Calculated properties

Crystal & Symmetry & Case & Functional & Remark & Result \\
\hline
β-Ga2O3 & C2/m & K on Ga's site, charge +2, spin 2, on the Ga site with 4 O at a mean 1.84 Å, about C1 symmetry, nucleus: O with 2 Ga at 1.97 to 1.99 Å and 1 K at 2.23 Å, with the most spin & DD-PBE0 on HSE06 geometries & a lower, rearranged state exists; the ground state is unsure & isotropic ¹⁷O HFCC -12.7 MHz; anisotropic ¹⁷O hyperfine coupling constant b (A∥ = a + 2b) -33.0 MHz; ¹⁷O quadrupolar coupling constant CQ -13.8 MHz; local spin population from Voronoi analysis 0.862 electrons \\
monoclinic HfO2(-111) with oxygen replaced by sulfur at 6.9 per nm², starting from the clean surface & - & recoil ejection of HfS from the surface, kick along the outward normal to the group HfS as a whole with ligands that it shared with its neighbours, which has 4 Hf-S and 1 S-Hf bonds to the surface and whose Hf lies 1.21 Å below the highest atom, 1.31 nm² cell at 0 K, one trajectory after a recoil of 16.34 eV, the departing fragment being the kicked atoms with any ligands that hung on them, less any that have broken away & r²SCAN molecular dynamics & - & normal kinetic energy of the departing fragment at 120.43 fs 3.73 eV; normal kinetic energy of the departing fragment at 147.43 fs 2.60 eV; normal kinetic energy of the departing fragment at 183.43 fs 1.72 eV; normal kinetic energy of the departing fragment at 234.12 fs 0.60 eV; normal kinetic energy of the departing fragment at 297.11 fs 0.63 eV; normal kinetic energy of the departing fragment at 360.11 fs 1.11 eV \\
sublimation 1/2 Ce2(OtBu)8(s) → CeC16H36O4(g) & - & molecular crystal, sp. gr. P21/c, Z(primitive) = 2 & r²SCAN+rVV10//rev-vdW-DF2 & the same calculation in rev-vdW-DF2 missed its lab check on differences between like compounds & vibrationless sublimation energy Δ_subE at 0 K 168.6 kJ mol⁻¹; enthalpy of sublimation at 298 K 162.6 kJ mol⁻¹ \\
α-aluminum(III) oxide & - & silicon incorporated on the aluminum sublattice complexed with calcium incorporated on the aluminum sublattice, ground-state structure at each charge state q & DFT (r2SCAN) & not checked against measurements & defect relaxation volume in charge state +1 at EF = E_VBM 9.3 Å3; relaxation volume for q = +1, EF at the CBM 17.2 Å3 \\
(-111)-oriented monoclinic ZrO2 after surface hydroxylation (4.5 × 10¹⁴ OH/cm² in bridging sites) & - & N atom (in C4H13HfN2O; bonded to 2 C and Hf) of the adsorbed product of the step O-Hf(NMe2)3* + H2O → O-Hf(NMe2)2(OH)* + HNMe2 (earlier: Hf(NMe2)4 binds at O-H and loses NMe2 as HNMe2), θ = 0.75 nm⁻² & HSE06 ΔSCF on r²SCAN+rVV10 geometries & its lab check passed, but had no case like this; the product may have lower forms & EB(N 1s) (adsorbate-free surface E_vac = 0, calibrated to one experimental line) 402.41 eV \\
splitting of surface-bound AlI3 into surface-bound AlI2 and I on the Al/Rh-terminated (110) face of RhAl already carrying 15.8 adsorbed rhodium atoms per square nanometer & - & surface cell area 1.01 nm² & RPBE//rev-vdW-DF2 & the surface itself rearranges; a bond is so stretched that an adsorbate may be little more than its pieces; an adsorbed state may be short-lived; it may split as it lands; a ligand has nearly left the adsorbed molecule & energy barrier for the surface reaction from the adsorbed initial state 0.26 eV \\
gallium monoarsenide (GaAs) & - & iridium incorporated on the gallium sublattice, charge 0, spin 1, about Cs symmetry, nucleus: Ga with 4 As at 2.45 to 2.46 Å, 4.01 Å from the atom with the most spin, mean of 2 alike & DD-PBE0 on HSE06 geometries & the ground state is unsure; the isotropic part lacks core polarization & A_iso(⁶⁹Ga) 53.0 MHz; axial hyperfine coupling constant b of ⁶⁹Ga (with A∥ = a + 2b) 2.88 MHz \\
parallel bilayer of GaSe-type AlS on GaS in AbbA CaaC stacking & - & stacking notation starts at the bottom, capitals mark anions, common in-plane lattice imposed on the layers & HSE06 on r²SCAN+rVV10 geometries & not checked against measurements & calculated band gap 2.59 eV \\
otherwise H-saturated Si(110) surface & - & band of the bend of SiH bonded to three Si (the higher in wavenumber of 2 such; 2 modes per cell) at the reacting site after the step Ge2H6(g) → GeH3* + GeH3* (at two bonded surface atoms (bare Ge and bare Ge)), cell area 1.3 nm² & DFT (PBEsol) & not checked against measurements; the product may have lower forms & infrared intensity per cell for polarization perpendicular to the surface 0.0 km/mol \\
bare Ge(100), with buckled dimers (p(2×2)) & - & adsorbed product of the step TiCl4 → TiCl3* + Cl*, coverage 0.78 per nm² & r²SCAN on r²SCAN+rVV10 geometries & the product may have lower forms & vacuum-level shift upon adsorption (vs. the adsorbate-free surface) 0.41 eV \\
Ru(0001) with no preadsorbed species & - & band of the Al-O stretch of O bonded to Al, C and Ru (one mode per cell) at the reacting site after the step AlMe2(OiPr) → AlMe(OiPr)* + Me*, cell area 1.0 nm² & rev-vdW-DF2 & the product may have lower forms & mean bond length ⟨r⟩ of the stretching bonds 1.821 Å \\
4H-carborundum & - & vanadium incorporated on the silicon sublattice complexed with beryllium incorporated on the silicon sublattice, 4H polytype, charge -2, spin 1/2, on the hexagonal site of Si and the quasi-cubic site of Si, about Cs symmetry, nucleus: C with 3 Si at 1.85 to 1.88 Å and 1 V at 1.98 Å, 1.98 Å from the atom with the most spin, mean of 2 alike & PBEsol on HSE06 geometries & - & ¹³C Fermi contact term a -12.0 MHz; b(¹³C) (where A∥ = a + 2b) 1.06 MHz; local spin population from Voronoi analysis 0.004 electrons \\
polar orthorhombic (Pca21) Hf0.5Zr0.5O2 with Gd on 12.5% of the cation sites, Si on 6.25% of the cation sites and compensating vacancies on 3.12% of the O sites & - & stress-free, one quasi-random Hf13Zr13Gd4Si2O62 cell & r²SCAN+rVV10 & a more distorted form of the stress-free polar phase is lower & one third of the trace of the static dielectric tensor at fixed strain 24.9; static relative permittivity εr along the long axis a at constant strain 20.7; clamped static relative permittivity along b 25.0; polar-axis (c) static dielectric constant, strain-clamped 28.9 \\
reaction Ru(acac)2(CO)2* → Ru(acac)2(CO)* + CO* on Al-terminated RuAl(100) precovered with 22.3 Ru per nm² & - & 1.61 nm² cell, acac: acetylacetonate & r²SCAN+rVV10//rev-vdW-DF2 & the same calculation in rev-vdW-DF2 missed its lab check on clean surfaces' barriers; may include the slab's own magnetism; the program warned about an electronic state; the search may have missed a lower arrangement of the layer; the clean surface was searched harder than the layer; it binds differently on the clean surface & transition-state energy relative to that on the clean surface, both referenced to the gas phase -2.35 eV \\
HfSiO4 & I41/amd & F on O's site next to Y on Hf's site, charge -1, spin 1/2, about Cs symmetry, nucleus: O with 1 Si at 1.64 Å and 2 Hf at 2.08 to 2.28 Å, 1.64 Å from the atom with the most spin, mean of 2 alike & hybrid DFT (HSE06) & this charge is never the stable one & ¹⁷O HFC principal value Aii (lowest in magnitude) -48.8 MHz; ¹⁷O A-tensor eigenvalue of intermediate magnitude -49.2 MHz; ¹⁷O A-tensor eigenvalue of largest magnitude -74.7 MHz; core-polarization contribution to the ¹⁷O isotropic hyperfine coupling constant 5.88 MHz \\
defect complex V_In + 2 H near the heterointerface of an amorphous HfO2 film on amorphous In2O3 & - & 3.0 angstroms inside the In2O3 (amorphous) from interface 1 & HISS & one site in one model; one charge is only metastable; the glass itself may hold the carrier; includes a wider rearrangement of the stack; the same calculation in HSE06 missed its lab check & (+1/0) charge transition level above the a-In2O3 VBM 3.42 eV \\
molybdenum hemicarbide (Mo2C) & No. 60 & hafnium incorporated on the molybdenum sublattice & PBEsol on r²SCAN geometries & not checked against measurements & defect formation energy of dissolved Hf, chemical potentials fixed by bulk Hf and bulk Mo -0.95 eV \\
aniline adsorbed on bare diamond(100), with symmetric dimers (2×1) & - & coverage 0.99 per nm², intact & ωB97M-V//r²SCAN+rVV10 & the same calculation in r2SCAN+rVV10 missed its lab check & adsorbate binding energy Eb (more negative = stronger binding) -6.35 eV \\
gaseous SnMe2I2 & - & name: diiododimethyltin & G0W0@ωB97X-D3(BJ)//ωB97X-D3(BJ) & not checked against measurements & EB of occupied level 2 (numbered from the HOMO, degenerate levels grouped) 9.6 eV; EB of occupied level 3 (numbered from the HOMO, degenerate levels grouped) 9.8 eV; EB of occupied level 4 (numbered from the HOMO, degenerate levels grouped) 9.9 eV; EB of occupied level 5 (numbered from the HOMO, degenerate levels grouped) 11.1 eV; EB of occupied level 6 (numbered from the HOMO, degenerate levels grouped) 11.2 eV; EB of occupied level 7 (numbered from the HOMO, degenerate levels grouped) 11.4 eV \\
amorphous Ga-Zn oxide (Ga:Zn = 1:1) & - & O atom (bonded to 2 Ga and 2 Zn at 1.86 to 2.11 Å), defect-free, quenched sample 3 & DFT (r2SCAN) & such values missed their lab check; a learned potential made the glass & electric quadrupole coupling constant C_Q of the O-17 nucleus 2.93 MHz; EFG asymmetry parameter η 0.56 \\
O-covered Ir(111) (0.25 ML, fcc sites, 2×2) & - & Cl atom (bonded to Mo; Cl-Mo 2.26 Å; one of 2 alike) of intact adsorbed MoCl5, θ = 0.98 nm⁻² & PBEsol ΔSCF on r²SCAN+rVV10 geometries & not checked against measurements; may be in another magnetic state; at best metastable, as a reacted form is lower; a bond of the surface opens & Cl 2p3/2 binding energy shift relative to Cl bonded to H in gas-phase HCl (work function of the adsorbate-free surface added) -4.09 eV \\
Nb_Mo+O_Se complex, two substituents on neighbouring sites, in isolated free-standing monolayer 2H-MoSe2 & - & - & rev-vdW-DF2 & such values missed their lab check & trap level Et − Ev (0/+) -0.28 eV; trap depth Ec − Et (0/+) 1.77 eV; (+1/0) transition level referenced to vacuum -5.81 eV; trap level Et − Ev (-/0) 0.44 eV; trap depth Ec − Et (-/0) 1.05 eV; (0/-1) transition level referenced to vacuum -5.09 eV \\
zirconium boride (ZrB2) & No. 191 & decohesion between adjacent (10-10) planes, isostructural with AlB2 & DFT (r2SCAN) & this method missed its lab check; r2SCAN probably overstates the clean faces' magnetism; leaves out plastic flow and lattice trapping & mode I critical stress intensity factor from the Griffith criterion, minimized over crack-front directions 2.01 MPa m^0.5; maximum Griffith mode-I fracture toughness over crack-front directions 2.05 MPa m^0.5 \\
chlorine substituting for oxygen in amorphous indium gallium oxide with In:Ga = 1:5 & - & at an O site with original Ga–O bond lengths of 1.83, 1.95 and 1.95 Å & DFT (r2SCAN) & a learned potential made the glass; not checked against measurements; one site in one model; includes a lasting rearrangement of the glass & Fermi level, counted upwards from the conduction band minimum, at which the ion takes two electrons and parts into a neutral O vacancy and a distant ion (charge +1) 1.24 eV \\
amorphous silicon oxycarbide with 9% C and without H, containing one interstitial Ni atom & - & charge state +2, EF at midgap, averaged over the lowest-energy site of each cell & HSE06 on r²SCAN geometries & not checked against measurements; the glass is a bond-switching model & solution energy relative to a free nickel atom -0.46 eV \\
a-InGaZnO4 surface at a coverage of 6.9 OH/nm² & - & band of the O-H stretch of weakly hydrogen-bonded OH bonded to Ga (one mode per cell) at the reacting site before the step O-H* + O-ZnEt* → (O)2Zn* + C2H6 (earlier: ZnEt2 binds at O-H and loses Et as C2H6), cell area 1.2 nm² & DFT (PBEsol) & such values missed their lab check in r2SCAN+rVV10; one small patch, and a learned potential made the glass & harmonic frequency 3466 cm-1 \\
amorphous gallium-zinc oxide (5:1 Ga:Zn) & - & O atom (neighbours Ga at 1.86 Å (which has 4 O), Ga at 1.90 Å (5 O), Ga at 2.13 Å (5 O), Zn at 2.15 Å (3 O); 3.45 Å from the defect) at an O vacancy (charge 0; the missing O was bonded to 2 Ga and 1 Zn; nearest metals Zn at 1.6 Å, Ga at 1.7 Å, Ga at 1.7 Å, Ga at 3.2 Å and Ga at 3.7 Å) & DFT (r2SCAN) & such values missed their lab check; a learned potential made the glass & electric quadrupole coupling constant C_Q of the O-17 nucleus -1.86 MHz; EFG asymmetry parameter η 0.54 \\
diffusion of the interstitial H along the coincidence interface of Al3Sc(111) with Si-terminated 3C-SiC(111) & - & surface cell ratio 4:13, misorientation 13.9°, ε1 = 4.1% and ε2 = 4.1% in SiC & RPBE & the same calculation in r2SCAN missed its lab check; an idealized interface & diffusion barrier along [10-1] 0.71 eV; diffusion barrier along [-12-1] 0.71 eV; excess migration barrier over bulk for the easiest direction 0.57 eV; migration barrier in the easiest direction minus the bulk's, plus the segregation energy -0.28 eV \\
bare Al(111) & - & surface Al atom (bonded to 8 Al, and to Ru of the adsorbate; 0.1 Å below the adsorbate-free surface's top heavy atom; one of 2 alike) beside the adsorbed product of the step RuCp2 → Ru(C5H5)* + C5H5*, coverage 0.91 per nm² & r²SCAN+rVV10 & the product may have lower forms & smallest bond length d(Al–Al) 2.60 Å; longest Al-Al bond distance 2.95 Å; Al–Ru bond length to the adsorbate 2.36 Å \\
one CH4 molecule on suspended monolayer hexagonal BN with a 13-atom hole of the three rings around one B whose 9 rim atoms are each passivated by one H & - & permeation TS & r²SCAN+rVV10 & - & center-of-mass distance from the midplane of the sheet 0.49 Å; radial distance of the mass center from the surface normal through the defect center 0.09 Å; sum of the net atomic Bader charges in the molecule 0.01 e; closest H···H contact between the molecule and the sheet 2.18 Å; longest C–H bond, molecule 1.091 Å; aperture widening (avg. in-plane shift of nearest atoms away from guest) 0.00 Å \\
aluminium nitride (AlN) & - & tungsten incorporated on the aluminum sublattice, charge +2, spin 1/2, about Cs symmetry, nucleus: N with 1 W at 1.96 Å and 3 Al at 1.96 Å, 1.96 Å from the atom with the most spin & PBEsol on HSE06 geometries & - & a_iso(¹⁴N) -2.59 MHz; ¹⁴N dipolar HFCC A_dip (A∥ = A_iso + 2A_dip) 3.17 MHz; quadrupolar coupling constant CQ for nitrogen-14 -0.73 MHz; local spin population from Voronoi analysis 0.071 electrons \\
adsorbate-free β-Si3N4(0001) & - & Si atom (in C4H9Si; bonded to 4 C) of reacted SiMe4 (split into C4H9Si (on Si) and 3 × H (on N)), θ = 0.67 nm⁻² & r²SCAN ΔSCF on r²SCAN+rVV10 geometries & not checked against measurements; the surface is metastable, as it has a lower form; other products may be lower & core-level Si 2p3/2 binding-energy shift (relative to Si bonded to 4 C in gaseous SiMe4) 0.48 eV; initial-state part of the Si 2p3/2 shift (relative to Si bonded to 4 C in gaseous SiMe4) 1.85 eV; final-state (screening) part of the Si 2p3/2 shift (relative to Si bonded to 4 C in gaseous SiMe4) -1.37 eV \\